O/Cl-Ge(111) (one Cl atop every surface Ge, 2.4 O per nm²), removal of one surface atom as GeO(g), surface unit cell of 1.25 nm²; r2SCAN+rVV10 (remark: not checked against measurements; a rebuilt layer, which a real surface needn't reach; an upper bound); energy cost of removal at the easiest site found, with any ligands abstracted from the surface 2.58 eV
Au (space group Fm-3m), Ni on Au's site; r²SCAN; net Bader charge of nickel 0.49 e; magnetic moment on the Ni atom 0.24 μ_B; relaxation volume -6.3 Å³; closest Ni-Au contact 2.85 Å
wurtzite gallium mononitride, Os on the Ga site, charge 0, spin 1/2, about Cs symmetry, nucleus: Ga with 4 N at 1.92 to 1.95 Å, 3.36 Å from the atom with the most spin, mean of 2 alike; HSE; ⁶⁹Ga quadrupole coupling constant -4.08 MHz; EFG asymmetry parameter η 0.49; site spin magnetisation (Voronoi-cell integration) 0.017 electrons; integrated s spin density inside the atomic PAW sphere 0.006 electrons; site-projected net spin of p character (PAW sphere) 0.006 electrons; d-projected spin magnetization within the atom's PAW sphere 0.004 electrons
hafnium zirconate (space group No. 7), Si–W complex (Si_{Hf}–W_{Hf}), polar orthorhombic phase, Hf and Zr in alternate (001) planes, charge 0, spin 1, about C1 symmetry, nucleus: O with 1 W at 1.97 Å and 2 Zr at 2.01 to 2.11 Å, 1.97 Å from the atom with the most spin; r2SCAN on HSE06 geometries; ¹⁷O quadrupole coupling constant -2.40 MHz; site spin magnetisation (Voronoi-cell integration) 0.071 electrons
hexagonal La2O3 (space group P-3m1), Zr on La's site next to a vacancy of La, charge -2, atom: O with 1 Zr at 2.08 Å and 3 La at 2.48 to 2.92 Å, 2.1 Å from the defect; r²SCAN; net Bader charge on O in the ground state -1.39 e; Bader charge difference Δq of O (defective minus pristine crystal) 0.05 e
clean GaAs(001)-β2(2×4), reaction H2O(g) → OH* + H* (dissociative adsorption; OH goes to the Ga atom and H to the As atom) at a threefold atom at the trench's edge and the dimer atom that it bears (bare Ga and bare As), surface cell area 2.55 nm²; rev-vdW-DF2//r2SCAN+rVV10 (remark: not checked against measurements); adsorption energy before reaction, E(adsorbed) − E(separated) -0.67 eV; reaction energy from separated reactants to product -0.38 eV
alpha-aluminum(III) oxide (space group No. 167), Ge–Y complex (Ge_{Al}–Y_{Al}), q = -1; r²SCAN (remark: such values missed their lab check); O 1s initial-state CLS (binding-energy scale, perfect-crystal reference) of one atom at a distance of 1.2 Å from the defect centre -0.89 eV; O 1s initial-state CLS (binding-energy scale, perfect-crystal reference) of one atom at a distance of 2.0 Å from the defect centre -0.77 eV; O 1s initial-state CLS (binding-energy scale, perfect-crystal reference) of one atom at a distance of 2.1 Å from the defect centre -0.60 eV; O 1s initial-state CLS (binding-energy scale, perfect-crystal reference) of one atom at a distance of 2.6 Å from the defect centre -0.65 eV; initial-state O 1s core-level binding energy shift relative to the pristine crystal, averaged over 2 atoms at 2.9 Å from the defect center (lower value of 2 inequivalent site types at that distance) -0.85 eV; initial-state chemical shift of the oxygen 1s binding energy, referenced to the perfect lattice, for the atom with the higher value of 2 distinct kinds lying 2.9 Å from the centre of the defect -0.69 eV
an extra Ru atom in amorphous TiSi2O6, charge +2, mean over cells; r²SCAN (remark: not checked against measurements; a learned potential made the glass); Em for migration 10 Å away from the lowest-energy site 2.10 eV
amorphous In-Ga-Zn oxide (In:Ga:Zn = 2:3:1), O atom (of a hydroxyl; neighbours Ga at 2.18 Å (which has 5 O), In at 2.21 Å (6 O), In at 2.45 Å (4 O); H at 0.971 Å; 0.97 Å from the defect) at interstitial H (charge -1; as a hydroxyl; nearest metals Ga at 2.5 Å, In at 2.7 Å, Ga at 2.9 Å, In at 2.9 Å and Ga at 3.1 Å); r²SCAN (remark: such values missed their lab check; a learned potential made the glass; metals trap two of the electrons, and in HSE06 such forms are almost never as stable as charge +1); C_Q(¹⁷O) -6.31 MHz; EFG asymmetry parameter η 0.08
amorphous HfO2 with 6.7 F per nm², surface O atom (bonded to 3 Hf, and to B of the adsorbate; 3.0 Å below the adsorbate-free surface's top heavy atom) beside intact adsorbed BCl3, coverage 0.84 per nm²; r2SCAN+rVV10 (remark: one small patch, and a learned potential made the glass; the surface is metastable, as it has a lower form); minimum O–Hf bond length 2.23 Å; longest O–Hf bond 2.36 Å; bond length between surface O and adsorbate B 1.45 Å
the aqueous conversion of [Ce(C2H3O2)2(OH)(H2O)3] (distorted dodecahedral, doublet, ligand bound by 4 carboxyl O) to [Ce(C2H3O2)2(OH)(H2O)2] (pentagonal bipyramidal, doublet, ligand bound by 4 carboxyl O), balanced by liquid water; ligand, in any protonation state: acetate; r2SCAN-D4/SMD//B3LYP-D4 with no outer waters (remark: not checked against measurements; Ce's f orbital was held fixed, which can move it by several kJ/mol); standard Gibbs free energy change at 25 °C 8.7 kJ mol⁻¹
Si_Nb in a-NbN, arithmetic mean over sites; RPBE on r2SCAN geometries (remark: not checked against measurements; a learned potential made the glass; only 2 sites gave a value; sites were chosen for an easy hop of the host's atom); solute–vacancy binding energy for an adjacent Nb vacancy (positive = attraction) 0.11 eV; vacancy-mechanism activation energy referenced to Nb self-diffusion, ΔEm − Eb with Eb positive for attraction -0.20 eV